Calculated properties

compound & case & method & remark & log10 of the desorption rate constant in s⁻¹ at 200 °C & log10 of the desorption rate constant in s⁻¹ at 300 °C & log10 of the desorption rate constant in s⁻¹ at 400 °C \\
\hline
SiCl$_{2}$I$_{2}$(ads) on NbSi$_{2}$(10-12) with Si termination & - & detailed balance with unit sticking on r²SCAN+rVV10//rev-vdW-DF2 & the same calculation in rev-vdW-DF2 missed its lab check on binding energies & 10.6 & 11.7 & 12.4 \\
AlH$_{2}$F_ads on tungsten (110) & - & detailed balance with unit sticking on r²SCAN+rVV10//rev-vdW-DF2 & the same calculation in rev-vdW-DF2 missed its lab check on binding energies; some starts fell apart, so it may be short-lived & -23.1 & -16.2 & -11.4 \\
Si2Cl6 adsorbed on Si-terminated ZrSi2(021) (axes c < a < b) & - & detailed balance with unit sticking on r²SCAN+rVV10//rev-vdW-DF2 & the same calculation in rev-vdW-DF2 missed its lab check on binding energies & 11.9 & 12.7 & 13.3 \\
I2 adsorbed on the Si-terminated (10-11) surface of hexagonal MoSi$_{2}$ & - & detailed balance with unit sticking on r²SCAN+rVV10//rev-vdW-DF2 & the same calculation in rev-vdW-DF2 missed its lab check on binding energies; some starts fell apart, so it may be short-lived & 5.9 & 7.6 & 8.7 \\
TiCl$_{4}$ adsorbed on C49 TiSi$_{2}$(021) with Si termination (a < c < b setting) & - & detailed balance with unit sticking on rev-vdW-DF2 & this method missed its lab check on binding energies & 11.6 & 12.2 & 12.6 \\
Ir(Me-amd)(CO)2 adsorbed on Al/Ir-terminated IrAl(110) & Me-amd: N,N'-dimethylacetamidinate & detailed balance with unit sticking on rev-vdW-DF2 & this method missed its lab check on binding energies & -10.7 & -5.2 & -1.3 \\
CH$_{3}$OH adsorbed on the N/Ti termination of TiN(100) & - & detailed balance with unit sticking on r²SCAN+rVV10//rev-vdW-DF2 & the same calculation in rev-vdW-DF2 missed its lab check on binding energies & 8.1 & 9.4 & 10.3 \\
WO$_{2}$F$_{2}$(ads) on Si-terminated WSi$_{2}$(112), tetragonal phase & - & detailed balance with unit sticking on r²SCAN+rVV10//rev-vdW-DF2 & the same calculation in rev-vdW-DF2 missed its lab check on binding energies & -18.0 & -11.8 & -7.4 \\
HCl adsorbed on Si-terminated Mo5Si3(110) & - & detailed balance with unit sticking on rev-vdW-DF2 & this method missed its lab check on binding energies & 11.7 & 12.0 & 12.2 \\
CH$_{3}$NHCCH adsorbed on the Al/Co termination of CoAl(110) & - & detailed balance with unit sticking on RPBE//rev-vdW-DF2 & the same calculation in rev-vdW-DF2 missed its lab check on binding energies & -5.9 & -1.8 & 1.1 \\
Mo((CH3)3CN)2(N(CH3)2)2 adsorbed on Mo(111) & - & detailed balance with unit sticking on rev-vdW-DF2 & this method missed its lab check on binding energies; some starts fell apart, so it may be short-lived & -26.9 & -17.9 & -11.7 \\
AlCl adsorbed on Ru(0001) & - & detailed balance with unit sticking on r²SCAN+rVV10//rev-vdW-DF2 & the same calculation in rev-vdW-DF2 missed its lab check on binding energies & -21.7 & -15.3 & -10.7 \\
Si3H8 adsorbed on Ni/Si-terminated NiSi(010) (axes b < a < c) & - & detailed balance with unit sticking on optB88-vdW//rev-vdW-DF2 & the same calculation in rev-vdW-DF2 missed its lab check on binding energies; an adsorbate has partly split; some starts fell apart, so it may be short-lived & 2.6 & 5.4 & 7.3 \\
CH$_{3}$CHCH$_{2}$_ads on iridium (111) & - & detailed balance with unit sticking on r²SCAN+rVV10//rev-vdW-DF2 & the same calculation in rev-vdW-DF2 missed its lab check on binding energies & 1.2 & 4.1 & 6.0 \\
SiO adsorbed on the Al/Rh termination of RhAl(110) & - & detailed balance with unit sticking on rev-vdW-DF2 & this method missed its lab check on binding energies & -12.3 & -7.2 & -3.7 \\
PF$_{3}$_ads on rhodium (111) & - & detailed balance with unit sticking on rev-vdW-DF2 & this method missed its lab check on binding energies & -1.8 & 1.4 & 3.5 \\
HCN(ads) on NiSi$_{2}$(111) with Si termination & - & detailed balance with unit sticking on optB88-vdW//rev-vdW-DF2 & the same calculation in rev-vdW-DF2 missed its lab check on binding energies & 8.2 & 9.7 & 10.7 \\
Al(CH$_{3}$)Cl$_{2}$ adsorbed on the Al/Ni termination of NiAl(110) & - & detailed balance with unit sticking on optB88-vdW//rev-vdW-DF2 & the same calculation in rev-vdW-DF2 missed its lab check on binding energies & 1.0 & 3.7 & 5.6 \\
CH2CCHCCH adsorbed on Al-terminated θ-CuAl2(001) & - & detailed balance with unit sticking on optB88-vdW//rev-vdW-DF2 & the same calculation in rev-vdW-DF2 missed its lab check on binding energies & -16.7 & -10.2 & -5.7 \\
BH$_{3}$_ads on cobalt (0001) & - & detailed balance with unit sticking on rev-vdW-DF2 & this method missed its lab check on binding energies & -8.0 & -3.7 & -0.7 \\
HMe-amd adsorbed on Ru/Si-terminated CsCl-type RuSi(110) & HMe-amd: N,N'-dimethylacetamidine & detailed balance with unit sticking on optB88-vdW//rev-vdW-DF2 & the same calculation in rev-vdW-DF2 missed its lab check on binding energies & 4.4 & 6.7 & 8.3 \\
Al(N(CH3)2)2(acac) adsorbed on Al-terminated RuAl(100) & acac: acetylacetonate & detailed balance with unit sticking on rev-vdW-DF2 & this method missed its lab check on binding energies & -13.9 & -7.7 & -3.4 \\
MoCl4 adsorbed on Si-terminated Mo3Si(110) & - & detailed balance with unit sticking on RPBE//rev-vdW-DF2 & the same calculation in rev-vdW-DF2 missed its lab check on binding energies & 4.1 & 6.5 & 8.3 \\
SiCl$_{2}$ adsorbed on the ScSi (010) face terminated by scandium and silicon (c axis shortest, b axis longest) & - & detailed balance with unit sticking on optB88-vdW//rev-vdW-DF2 & the same calculation in rev-vdW-DF2 missed its lab check on binding energies & -17.5 & -11.6 & -7.5 \\